Computed values

Formula, Space group, Case, Method, Remark, Result
GaN, -, "boron–zinc complex (BGa–ZnGa), charge 0, spin 1/2, about C1 symmetry, nucleus: B with 3 N at 1.49 to 1.55 Å, part of the defect, 2.78 Å from the atom with the most spin", r2SCAN on HSE06 geometries, -, ¹¹B nuclear quadrupole coupling eQV_zz/h 3.57 MHz; spin-up minus spin-down electron count in the atom's Voronoi cell -0.004 electrons
cubic BN, F-43m, "boron-site cobalt (CoB), charge 0, spin 1, about Cs symmetry, nucleus: B with 4 N at 1.55 to 1.58 Å, 2.58 Å from the atom with the most spin, mean of 2 alike", hybrid DFT (HSE06), -, ¹¹B nuclear quadrupole coupling eQV_zz/h -0.21 MHz; EFG asymmetry (Vxx − Vyy)/Vzz 0.75; spin-up minus spin-down electron count in the atom's Voronoi cell 0.002 electrons
4H-SiC, P63mc, "B on Si's site next to Cl on C's site, 4H polytype, charge +1, spin 1/2, on the hexagonal site of C and the quasi-cubic site of Si, about C1 symmetry, nucleus: B with 3 C at 1.64 to 1.65 Å, part of the defect, 3.96 Å from the atom with the most spin", r2SCAN on HSE06 geometries, -, ¹¹B nuclear quadrupole coupling eQV_zz/h 4.15 MHz; spin-up minus spin-down electron count in the atom's Voronoi cell 0.023 electrons
MgO, Fm-3m, "B on Mg's site next to Ti on Mg's site, charge 0, spin 3/2, about C1 symmetry, nucleus: B with 3 O at 1.51 to 1.54 Å and 3 Mg at 2.51 to 2.54 Å, part of the defect, 3.03 Å from the atom with the most spin", hybrid DFT (HSE06), a state with opposed spins is lower; the ground state is unsure, ¹¹B nuclear quadrupole coupling eQV_zz/h -1.47 MHz; EFG asymmetry (Vxx − Vyy)/Vzz 0.14; spin-up minus spin-down electron count in the atom's Voronoi cell 0.667 electrons; spin-up minus spin-down s occupation in the atom's PAW sphere 0.132 electrons; site-projected net spin of p character (PAW sphere) 0.277 electrons